{"compound": "PbK2P3", "space_group": "#166", "method": "r²SCAN+rVV10", "remark": "doubtful: it includes the strain energy of another functional's geometry", "E_form [eV per atom]": -0.02}
{"compound": "MoW2O9", "space_group": "#65", "method": "PBEsol", "E_form [eV per atom]": -2.11}
{"compound": "zinc-blende InSb", "space_group": "F-43m", "experimental value": "formation enthalpy = -30.5 kJ/mol (298.15 K)", "method": "MACE-MPA-0+D3(BJ) (machine-learned potential)", "E_form [eV per atom]": -0.04}
{"compound": "PbFeTh", "space_group": "#189", "method": "SevenNet-0 (machine-learned potential)", "E_form [eV per atom]": -0.11}
{"compound": "NbTa4C5", "space_group": "#166", "method": "r²SCAN", "E_form [eV per atom]": -0.72}
{"compound": "Al2Ga7InAs10", "space_group": "#6", "method": "PET-OMat-S (machine-learned potential)", "E_form [eV per atom]": -0.34}
{"compound": "NbW2C3", "space_group": "#8", "method": "PBE", "remark": "doubtful: it includes the strain energy of another functional's geometry", "E_form [eV per atom]": -0.21}
{"compound": "VTl3SeS3", "space_group": "#160", "method": "MACE-MPA-0 (machine-learned potential)", "E_form [eV per atom]": -0.60}
{"compound": "bismuth niobate", "space_group": "#31", "method": "SevenNet-0 (machine-learned potential)", "E_form [eV per atom]": -1.92}
{"compound": "Ti2NP", "space_group": "#166", "method": "PBE", "E_form [eV per atom]": -1.33}
{"compound": "HgMg5STeSe4", "space_group": "#8", "method": "PBEsol", "E_form [eV per atom]": -0.99}
{"compound": "NbLa3O7", "space_group": "#63", "method": "r²SCAN", "remark": "doubtful: it includes the strain energy of another functional's geometry", "E_form [eV per atom]": -3.58}
{"compound": "Cd5SSe2Te2", "space_group": "Cm", "method": "PET-OMat-S (machine-learned potential)", "E_form [eV per atom]": -0.55}
{"compound": "GaBNP", "space_group": "#160", "method": "AM05", "remark": "doubtful: it includes the strain energy of another functional's geometry", "E_form [eV per atom]": -0.44}
{"compound": "GeSb2Se2Te2", "space_group": "#160", "method": "MS2", "remark": "doubtful: it includes the strain energy of another functional's geometry", "E_form [eV per atom]": -0.10}
{"compound": "cubic sodium bismuthide", "experimental value": "Na3Bi (hexagonal, P63/mmc): formation enthalpy = -45.5 kcal/mol (298 K)", "method": "PET-OMAD-S (machine-learned potential)", "E_form [eV per atom]": -0.38}